crystal & space group & theory & result \\
\hline
AgVICl$_{6}$ & P1 & r2SCAN+rVV10 & size of the spin moment per vanadium atom with spin-orbit interaction included 0.91 μ_B; total spin moment M$_{spin}$ with spin–orbit coupling (SOC) 1.00 μB per formula unit \\
Gd$_{3}$AuO$_{6}$ & P-1 & r²SCAN & size of the spin moment per gadolinium atom with spin-orbit interaction included 6.81 μ_B \\